| crystal | symmetry | theory | N(E_F) with SOC [per eV per atom] |
|---|---|---|---|
| Sr6Rh2Au | P-31m | r²SCAN | 0.60 |
| anti-ThCr2Si2-type Er2BiO2 | I4/mmm | r²SCAN | 0.10 |
| LaRh3Sb | Imma | r²SCAN | 0.46 |
| VMo2Te4Se2 | P3m1 | r2SCAN+rVV10 | 0.16 |